{"formula": "bismuth magnesium gallium nitride (BiMg₂GaN₄)", "sg": "Pmn2₁, #31", "xc": "DFT-HSE06", "κ_lat (a axis, 300 K, HSE06 BTE) [W/m-K]": 56.00, "HSE06-BTE κl ∥ b at 300 K [W/m-K]": 40.95, "κL,c (300 K, BTE, HSE06) [W/m-K]": 50.09, "phonon mean free path at 50% cumulative lattice thermal conductivity at 300 K (BTE, HSE06) [nm]": 663.5, "average isotopically pure lattice thermal conductivity at 300 K (BTE, HSE06) [W/m-K]": 50.20, "HSE06-BTE ratio of four-phonon to total scattering for heat-conducting modes at T = 300 K [%]": 2.8}
{"formula": "Be₂SeS", "sg": "P-4m2, #115", "xc": "DFT-HSE06", "κ_lat (a axis, 300 K, HSE06 BTE) [W/m-K]": 92.94, "HSE06-BTE κl ∥ b at 300 K [W/m-K]": 92.94, "κL,c (300 K, BTE, HSE06) [W/m-K]": 66.74, "phonon mean free path at 50% cumulative lattice thermal conductivity at 300 K (BTE, HSE06) [nm]": 223.3, "average isotopically pure lattice thermal conductivity at 300 K (BTE, HSE06) [W/m-K]": 112.93, "HSE06-BTE ratio of four-phonon to total scattering for heat-conducting modes at T = 300 K [%]": 4.0}
{"formula": "CaScO(BO3)", "sg": "Pnma", "xc": "DFT-HSE06", "κ_lat (a axis, 300 K, HSE06 BTE) [W/m-K]": 2.42, "HSE06-BTE κl ∥ b at 300 K [W/m-K]": 4.17, "κL,c (300 K, BTE, HSE06) [W/m-K]": 2.92, "phonon mean free path at 50% cumulative lattice thermal conductivity at 300 K (BTE, HSE06) [nm]": 7.9, "average isotopically pure lattice thermal conductivity at 300 K (BTE, HSE06) [W/m-K]": 3.28, "HSE06-BTE ratio of four-phonon to total scattering for heat-conducting modes at T = 300 K [%]": 14.1}
{"formula": "mercury tantalum oxide (HgTa₂O₆)", "sg": "Pbcn, #60", "xc": "DFT-HSE06", "κ_lat (a axis, 300 K, HSE06 BTE) [W/m-K]": 2.93, "HSE06-BTE κl ∥ b at 300 K [W/m-K]": 1.98, "κL,c (300 K, BTE, HSE06) [W/m-K]": 2.92, "phonon mean free path at 50% cumulative lattice thermal conductivity at 300 K (BTE, HSE06) [nm]": 11.4, "average isotopically pure lattice thermal conductivity at 300 K (BTE, HSE06) [W/m-K]": 2.63, "HSE06-BTE ratio of four-phonon to total scattering for heat-conducting modes at T = 300 K [%]": 10.6}
{"formula": "MnSb₄O₁₂", "sg": "P1, #1", "xc": "DFT-HSE06", "remark": "without scattering by spins", "κ_lat (a axis, 300 K, HSE06 BTE) [W/m-K]": 15.55, "HSE06-BTE κl ∥ b at 300 K [W/m-K]": 18.68, "κL,c (300 K, BTE, HSE06) [W/m-K]": 11.91, "average isotopically pure lattice thermal conductivity at 300 K (BTE, HSE06) [W/m-K]": 15.38, "largest principal value of the lattice thermal conductivity tensor at 300 K (HSE06, phonon BTE) [W/m-K]": 20.53}
{"formula": "CoPt3O6", "sg": "Cmmm", "xc": "DFT-HSE06", "remark": "without scattering by spins", "κ_lat (a axis, 300 K, HSE06 BTE) [W/m-K]": 27.09, "HSE06-BTE κl ∥ b at 300 K [W/m-K]": 21.27, "κL,c (300 K, BTE, HSE06) [W/m-K]": 40.30, "average isotopically pure lattice thermal conductivity at 300 K (BTE, HSE06) [W/m-K]": 29.84, "largest principal value of the lattice thermal conductivity tensor at 300 K (HSE06, phonon BTE) [W/m-K]": 40.30}
{"formula": "lutetium titanium tantalum oxide (LuTiTaO₆)", "sg": "P2₁/c, #14", "xc": "DFT-HSE06", "κ_lat (a axis, 300 K, HSE06 BTE) [W/m-K]": 3.99, "HSE06-BTE κl ∥ b at 300 K [W/m-K]": 2.69, "κL,c (300 K, BTE, HSE06) [W/m-K]": 2.39, "phonon mean free path at 50% cumulative lattice thermal conductivity at 300 K (BTE, HSE06) [nm]": 22.3, "average isotopically pure lattice thermal conductivity at 300 K (BTE, HSE06) [W/m-K]": 3.03, "HSE06-BTE ratio of four-phonon to total scattering for heat-conducting modes at T = 300 K [%]": 8.0}
{"formula": "chalcopyrite silver selenogallate", "xc": "DFT-HSE06", "κ_lat (a axis, 300 K, HSE06 BTE) [W/m-K]": 1.24, "HSE06-BTE κl ∥ b at 300 K [W/m-K]": 1.24, "κL,c (300 K, BTE, HSE06) [W/m-K]": 1.17, "phonon mean free path at 50% cumulative lattice thermal conductivity at 300 K (BTE, HSE06) [nm]": 35.5, "average isotopically pure lattice thermal conductivity at 300 K (BTE, HSE06) [W/m-K]": 1.23, "HSE06-BTE ratio of four-phonon to total scattering for heat-conducting modes at T = 300 K [%]": 25.0, "measured": "thermal conductivity = 1.1 W/(m K) (single crystal, in the basal plane), thermal conductivity = 1 W/(m K) (single crystal, along c)"}